Simulation summary

Q: What does GGA-PBEsol give for LaScInN3 (P2/m)?
A: The polycrystalline shear wave velocity is 3.296 km/s and the Debye temperature from elastic constants is 454.1 K.

Task: estimate the HSE06+BSE result for ZnTa2O6 (P42/mnm) (-3% uniaxial strain along [001]).
Answer: n at 589 nm including e–h interaction 2.393

Task: estimate the PET-OMat-S (machine-learned potential) result for NaAgLiSb (P6$_3$mc, hexagonal) ((0001) in-plane biaxial strain of -1%).
Answer: volume 22.1 Å³ per atom

Task: estimate the rev-vdW-DF2 result for AlBN2 (Cm) (+1% biaxial strain in the (010) plane).
Answer: volume 8.9 Å³ per atom

Task: estimate the MACE-MPA-0 (machine-learned potential) result for Ni$_3$C (R$\bar{3}$c, rhombohedral) ((0001) in-plane biaxial strain of +2.4%, no out-of-plane cell relaxation).
Answer: energy difference ΔE with respect to the unstrained lattice 15.23 meV per atom and direction-averaged in-plane stress σ$_{ip}$ (positive for tension) 9.714 GPa

Q: What does r²SCAN give for TaNiSi (F$\bar{4}$3m, cubic)?
A: The softest optical mode frequency at q = 0 (negative if unstable) is 237.6 cm-1.

Q: What does HSE06+D3 give for CaTc$_2$O$_8$ (P$\bar{3}$m1, trigonal) (remark: doubtful: it relaxed to a cell whose proportions differ from the given one's by over 8%)?
A: The computed lowest direct bandgap is 5.052 eV.

Task: estimate the GGA-PBEsol result for HgGa4Bi4Te (R3m).
Answer: volume 32.3 Å³ per atom

Q: What does GGA-PBEsol give for Ba2SrLa3N3O3 (Cm) (remark: doubtful: it relaxed to a cell whose proportions differ from the given one's by over 8%)?
A: The static relative permittivity is 48.3.

Q: What does MS2 give for WVS3Se (P3m1) (+1.5% biaxial strain in the (0001) plane)?
A: The net spin moment is 0.17 μB/atom.

Task: estimate the mTASK result for HfSnO4 (P21/m).
Answer: computed energy gap 4.85 eV

Task: estimate the r²SCAN result for Sc$_3$In$_2$N$_5$ (Immm, orthorhombic).
Answer: volume 12.0 Å³ per atom

Task: estimate the LDA result for YCu$_2$Si$_2$ (I4/mmm, tetragonal).
Answer: DOS near E$_F$ (about ±0.2 eV) 0.234 states/eV per atom

Q: What does r²SCAN give for K$_2$CdThTe$_2$S$_2$ (P2/m, monoclinic)?
A: The formation energy from the elements is -1.44 eV/atom.

Task: estimate the PET-OMat-S (machine-learned potential) result for YNiSb (P6$_3$/mmc, hexagonal) (using the YNiAs cell parameters) (remark: without LO-TO splitting).
Answer: highest optical phonon frequency at Γ 326 cm-1

Task: estimate the LC-ωPBE+SOC result for Hg4ZnSe2Te3 (R3m).
Answer: computed lowest direct bandgap 3.748 eV